Calculated properties

| formula | system | method | remark | result |
|---|---|---|---|---|
| the reaction Ru(acac)2(CO)2* + O* → Ru(acac)(CO)2* + CH3C(O)2CHC(CH3)O* on Ru(10-15) precovered with 5.9 O per nm² | 1.69 nm² cell, acac: acetylacetonate | harmonic transition-state theory on RPBE//rev-vdW-DF2 | the layer rearranges into a higher form than its reference, and a lower one may exist; the barrier may be too high, as the path starts above the reactants' lowest state; the saddle has no imaginary mode on a rigid slab; the search may have missed a lower arrangement of the layer; DFT didn't follow the whole path; may be too fast, as any rise to the separated fragments isn't counted | log10 of the forward rate constant in s⁻¹ (200 °C, per site at unit coverages) -16.4; log10 of the forward rate constant in s⁻¹ (300 °C, per site at unit coverages) -11.5; log10 of the forward rate constant in s⁻¹ (400 °C, per site at unit coverages) -8.0 |
| Al(C<sub>2</sub>H<sub>5</sub>)<sub>3</sub>Cl* → Al(C<sub>2</sub>H<sub>5</sub>)<sub>2</sub>Cl* + C<sub>2</sub>H<sub>5</sub>* on Al-terminated Ni<sub>2</sub>Al<sub>3</sub>(10-11) | - | harmonic transition-state theory on RPBE//rev-vdW-DF2 | - | log10 of the forward rate constant in s⁻¹ (200 °C) 9.5; log10 of the forward rate constant in s⁻¹ (300 °C) 10.1; log10 of the forward rate constant in s⁻¹ (400 °C) 10.5; log10 of the backward rate constant in s⁻¹ (300 °C, per site at unit coverages) 2.6 |
| reaction Rh(EtCp)(chd)* → Rh(cyclo[C(CHCH3)CHCHCHCH])(chd)* + H* on Rh(211) precovered with 7.3 CO per nm² | 1.78 nm² cell, chd: 1,3-cyclohexadiene | harmonic transition-state theory on optB88-vdW//rev-vdW-DF2 | the same calculation in rev-vdW-DF2 missed its lab check on clean surfaces' barriers; may be too fast, as any rise to the separated fragments isn't counted | log10 of the forward rate constant in s⁻¹ (200 °C) 5.3; log10 of the forward rate constant in s⁻¹ (300 °C) 6.6; log10 of the forward rate constant in s⁻¹ (400 °C) 7.4; log10 of the reaction probability per collision from the gas (300 °C, if the layer doesn't block it) 0.0 |
| cleavage of Si<sub>3</sub>H<sub>8</sub>* into SiH<sub>3</sub>SiH<sub>2</sub>SiH<sub>2</sub>* + H* on a CoSi<sub>2</sub>(111) slab terminated by Si and pre-covered by 6.3 CH<sub>2</sub>CHCH<sub>2</sub> per nm² | surface cell area 1.12 nm² | harmonic transition-state theory on optB88-vdW//rev-vdW-DF2 | the same calculation in rev-vdW-DF2 missed its lab check on clean surfaces' barriers; the surface itself rearranges; the barrier may be too high, as the path starts above the reactants' lowest state; the layer rearranges into a higher form than its reference, and a lower one may exist; the search may have missed a lower arrangement of the layer; a lower path may have been missed; only an estimate, as no saddle converged | log10 of the forward rate constant in s⁻¹ (200 °C) -3.4; log10 of the forward rate constant in s⁻¹ (300 °C) -0.8; log10 of the forward rate constant in s⁻¹ (400 °C) 0.9 |
| CH<sub>3</sub>CH<sub>2</sub>I* dissociation to CH<sub>2</sub>CH<sub>2</sub>I* + H* on I/Mo(110) with 5.3 I atoms/nm² | surface cell area 1.12 nm² | harmonic transition-state theory on rev-vdW-DF2 | this method missed its lab check on clean surfaces' barriers; the barrier may be too high, as the path starts above the reactants' lowest state; the saddle is mainly another motion than the bond's breaking; further bonds break past the saddle | log10 of the forward rate constant in s⁻¹ (200 °C) 7.8; log10 of the forward rate constant in s⁻¹ (300 °C) 8.6; log10 of the forward rate constant in s⁻¹ (400 °C) 9.2 |
| reaction Al(N(CH3)2)3* + ZrCp2Cl2* → Al(N(CH3)2)3Cl* + ZrCp2Cl* on Al-terminated D023-ZrAl3(110) | - | harmonic transition-state theory on r2SCAN+rVV10//rev-vdW-DF2 | the same calculation in rev-vdW-DF2 missed its lab check on barriers | log10 of the forward rate constant in s⁻¹ (200 °C, per site at unit coverages) -1.5; log10 of the forward rate constant in s⁻¹ (300 °C, per site at unit coverages) 0.9; log10 of the forward rate constant in s⁻¹ (400 °C, per site at unit coverages) 2.6; log10 of the backward rate constant in s⁻¹ (300 °C, per site at unit coverages) 1.8 |
| dissociation of adsorbed MoO<sub>2</sub>Cl<sub>2</sub> into adsorbed MoO<sub>2</sub>Cl and Cl on the I-covered, Si-terminated Mo<sub>3</sub>Si(110) surface (5.9 I nm⁻²) | surface cell area 1.35 nm² | harmonic transition-state theory on optB88-vdW//rev-vdW-DF2 | the same calculation in rev-vdW-DF2 missed its lab check on clean surfaces' barriers; the barrier may be far too high, as the path may not begin at the reactant's lowest pose; the layer rearranges into a higher form than its reference, and a lower one may exist; may be too fast, as any rise to the separated fragments isn't counted | log10 of the forward rate constant in s⁻¹ (200 °C) 0.1; log10 of the forward rate constant in s⁻¹ (300 °C) 2.3; log10 of the forward rate constant in s⁻¹ (400 °C) 3.8; log10 of the reaction probability per collision from the gas (300 °C, if the layer doesn't block it) -10.4 |
| dissociation of adsorbed AlH(CH<sub>3</sub>)<sub>2</sub> into adsorbed AlH(CH<sub>3</sub>) and CH<sub>3</sub> on the Al-terminated Al<sub>3</sub>Ti(110) surface precovered with 17.1 aluminum atoms per nm² | surface cell area 1.4 nm² | harmonic transition-state theory on RPBE//rev-vdW-DF2 | the barrier may be too high, as the path starts above the reactants' lowest state | log10 of the forward rate constant in s⁻¹ (200 °C) 7.5; log10 of the forward rate constant in s⁻¹ (300 °C) 8.3; log10 of the forward rate constant in s⁻¹ (400 °C) 8.8; log10 of the backward rate constant in s⁻¹ (300 °C, per site at unit coverages) 8.9; log10 of the reaction probability per collision from the gas (300 °C) -3.7 |